| compound | symmetry | method | remark | result |
|---|---|---|---|---|
| CuIrSiS4 | Imma | PBEsol | doubtful | hole mass (harmonic mean over directions) 0.549 m_e |
| BaSbO3 | R-3 | MGGAC | doubtful | hole mass (harmonic mean over directions) 0.706 m_e |
| Ca3Sn2PbSe6 | C2/m | r²SCAN | doubtful: the gap is so narrow that the bands may be inverted | hole mass (harmonic mean over directions) 0.051 m_e |
| Ag3Al2GaSe6 | P31m | r²SCAN | - | hole mass (harmonic mean over directions) 0.498 m_e; energy of mixing from AgAlSe2 and AgGaSe2 in the P3m1 structure 1.030 meV/atom |
| Cs2MgPbSe4 | I-42m | PBEsol | - | hole mass (harmonic mean over directions) 0.551 m_e; shear modulus (Hill average) 10.29 GPa; Young's modulus (Hill average) 26.37 GPa; elastic constant C11 36.04 GPa; elastic constant C12 9.35 GPa |
| Ga5P2Sb3 | Imm2 | r²SCAN | - | hole mass (harmonic mean over directions) 0.113 m_e |
| CsAlC2S5O | P1 | r²SCAN | doubtful | hole mass (harmonic mean over directions) 0.946 m_e |
| CsLi2Sb | R-3m | PBEsol | - | hole mass (harmonic mean over directions) 0.308 m_e; shear modulus (Hill average) 12.29 GPa; Young's modulus (Hill average) 29.83 GPa; elastic constant C11 56.44 GPa; elastic constant C12 8.64 GPa |
| MgAu2SiSe4 | I-42m | r²SCAN | doubtful: the gap is so narrow that the bands may be inverted | hole mass (harmonic mean over directions) 0.130 m_e |
| MgGa2GeN4 | Pmm2 | PBEsol | doubtful | hole mass (harmonic mean over directions) 1.228 m_e |
| LiBa2CuO4 | P4/mmm | r2SCAN+rVV10 | doubtful | hole mass (harmonic mean over directions) 1.155 m_e |
| K2AgRhH6 | P-3m1 | HISS | doubtful | hole mass (harmonic mean over directions) 1.018 m_e |
| half-Heusler NbIrGe | - | mBJ | doubtful | hole mass (harmonic mean over directions) 0.685 m_e |
| Ba3ZrSnPbO9 | P3m1 | HSE06 | doubtful | hole mass (harmonic mean over directions) 1.161 m_e |
| YPO2S | P3m1 | PBEsol | - | hole mass (harmonic mean over directions) 0.897 m_e |
| AgZn2AlSe2S2 | Fmm2 | r²SCAN | - | hole mass (harmonic mean over directions) 0.931 m_e; highest zone-centre vibration of the computed cell 418.7 cm⁻¹; energy of mixing from AgZn2AlSe4 and AgZn2AlS4 in the I-42m structure 7.535 meV/atom |
| Be6TeO5 | P31m | r²SCAN | doubtful | hole mass (harmonic mean over directions) 3.304 m_e |
| MgHfF6 | R-3 | r²SCAN | doubtful | hole mass (harmonic mean over directions) 3.440 m_e |
| CdZn3S3Se | R3m | LDA | - | hole mass (harmonic mean over directions) 0.330 m_e; shear modulus (Hill average) 28.89 GPa; Young's modulus (Hill average) 76.81 GPa; elastic constant C11 114.5 GPa; elastic constant C12 56.30 GPa |
| In4AlSb2P3 | Cm | LDA | doubtful: the gap is so narrow that the bands may be inverted | hole mass (harmonic mean over directions) 0.087 m_e |
| Ba4H4At3I | I4mm | optB88-vdW | - | hole mass (harmonic mean over directions) 0.638 m_e; shear modulus (Hill average) 15.02 GPa; Young's modulus (Hill average) 37.75 GPa; elastic constant C11 57.40 GPa; elastic constant C12 12.23 GPa; elastic constant C13 19.32 GPa |
| Ca4Zn2SbAsBi2 | Cm | optB88-vdW | doubtful: the gap is so narrow that the bands may be inverted | hole mass (harmonic mean over directions) 0.111 m_e |
| ZrPtPb | F-43m | r²SCAN | - | hole mass (harmonic mean over directions) 0.316 m_e; shear modulus (Hill average) 58.39 GPa; Young's modulus (Hill average) 152.9 GPa; elastic constant C11 202.3 GPa; elastic constant C12 99.82 GPa |
| RbKTl2BrCl3 | Pm | PBEsol | doubtful | hole mass (harmonic mean over directions) 1.629 m_e |